Simulation summary

| crystal | symmetry | case | functional | cell volume per atom [A^3/atom] |
|---|---|---|---|---|
| HfIrPdIn | F-43m | - | PET-OMAD-S (machine-learned potential) | 17.0 |
| hexagonal SiSn | P6₃mc | -0.5% biaxial strain in the (0001) plane | r²SCAN+D3(BJ)+SOC | 26.6 |
| tetragonal Co₂NbSi₂ | I4/mmm | - | PET-OMat-S (machine-learned potential) | 12.9 |
| rhombohedral MgZnO₂ | R3m | -0.5% biaxial strain in the (0001) plane | DFT (PBEsol) | 11.8 |
| orthorhombic TaWMo₄ | Cmmm | - | rev-vdW-DF2 | 16.0 |
| orthorhombic Cu₂GeS₂Te | Imm2 | at 12 GPa | PET-OMat-S (machine-learned potential) | 18.6 |
| tetragonal Hf₂PdSb₃ | P4̄m2 | - | HSE06 hybrid DFT | 22.0 |
| rhombohedral Bi₂AsS | R3̄m | - | DFT (PBEsol) | 25.4 |